r²SCAN molecular dynamics run on initially clean Al(100) with 9.4 F atoms added per nm², recoil ejection of F from the surface, kick along the outward normal to the F atom, which has 1 F-Al bond to the surface and is outermost, 1.27 nm² cell at 0 K, one trajectory after a recoil of 8.417 eV finished: restoring force on F at 6.05 fs = 4.47 eV/Å, restoring force on F at 13.16 fs = 3.78 eV/Å, restoring force on F at 20.34 fs = 2.96 eV/Å, restoring force on F at 31.04 fs = 1.56 eV/Å, restoring force on F at 44.13 fs = 0.65 eV/Å